Calculated properties

* LuGdO3 (P3m1): PBEsol density 9.691 g/cm³, mean distance to the nearest neighbour 2.237 Å, lattice constant a 3.618 Å, lattice constant c 5.747 Å, mean distance from the Lu site to its 7 nearest neighbours 2.322 Å
* Ti4MoCN4 (Imm2), +2.25% uniaxial strain along [010]: PBE volume 9.9 Å³ per atom